Computed values

crystal	system	functional	remark	result
reaction WOCl₄(g) + SiH₄(g) → WO(SiH₃)Cl₃(g) + HCl(g)	-	CCSD(T)//ωB97X-D3(BJ)	not checked against measurements	ΔH_rxn at 298 K 64.4 kJ mol⁻¹
gas-phase reaction Al(CH3CH(CH2)CH3)2(dmap) → Al(CH3CH(CH2)CH3)(dmap) + CH3CH(CH2)CH3	dmap: 1-dimethylamino-2-propoxide	ωB97M(2)//PBE0-D3(BJ)	not checked against measurements	enthalpy of reaction at 298 K 352.6 kJ mol⁻¹
gas-phase reaction NH3 + Si(OCH3)(OSiH3)3 → CH3OH + Si(NH2)(OSiH3)3	second reactant: a molecular model of a methoxy group; surface modeled: silica	PBE0-D3(BJ)//ωB97X-D3(BJ)	not checked against measurements	ΔH_rxn at 298 K 44.8 kJ mol⁻¹
gas-phase reaction AlH2(CH3CH(CH3)O) → AlH2(CH3) + CH3CHO	-	optB88-vdW//PBE0-D3(BJ)	not checked against measurements	enthalpy of reaction at 298 K 169.5 kJ mol⁻¹
the gas-phase reaction Ge(vinyl)4 → GeH(vinyl)3 + C2H2	-	ωB97M(2)//PBE0-D3(BJ)	not checked against measurements	enthalpy of reaction at 298 K 164.1 kJ mol⁻¹
gas-phase ligand-exchange reaction TaF₅ + SiCl₄ → TaClF₄ + SiCl₃F	-	PW6B95-D3(BJ)//ωB97X-D3(BJ)	not checked against measurements	ΔH_rxn at 298 K -22.8 kJ mol⁻¹
the gas-phase reaction CH3CH2CH2CH2CH3 → CH3CH2CH2CH2 + CH3	-	ωB97M(2)//PBE0-D3(BJ)	not checked against measurements	enthalpy of reaction at 298 K 379.5 kJ mol⁻¹
gas-phase reaction Si(CH3)3(OC(CF3)(CHC(CF3)(O))) → Hhfac + Si(CH2)(CH3)2	Hhfac: hexafluoroacetylacetone (enol)	ωB97M-V//PBE0-D3(BJ)	not checked against measurements	enthalpy of reaction at 298 K 297.8 kJ mol⁻¹
gas-phase reaction C6H5NH2 + cyclo[OSiH2OSiH2] → C6H5NHSiH2OSiH2OH	second reactant: a molecular model of a siloxane ring of two Si; surface modeled: silica	r2SCAN-D4//ωB97X-D3(BJ)	not checked against measurements	ΔH_rxn at 298 K -96.5 kJ mol⁻¹
gas-phase reaction Ir(iPr-amd)(chd) + NH3 → Ir(NH2)(chd) + HiPr-amd	chd: 1,3-cyclohexadiene, iPr-amd: N,N'-diisopropylacetamidinato	ωB97M(2)//PBE0-D3(BJ)	not checked against measurements	enthalpy of reaction at 298 K 113.0 kJ mol⁻¹
the gas-phase ligand exchange BCl3 + SiH2Cl2 → BHCl2 + SiHCl3	-	r2SCAN-D4//ωB97X-D3(BJ)	not checked against measurements	ΔH_rxn at 298 K -19.1 kJ mol⁻¹
gas-phase reaction SiPh(OMe)3 + HF → SiPhF(OMe)2 + MeOH	-	PBE0-D3(BJ)	not checked against measurements	enthalpy of reaction at 298 K -36.8 kJ mol⁻¹; entropy change of the reaction at 298 K and 1 bar 29 J/(mol K)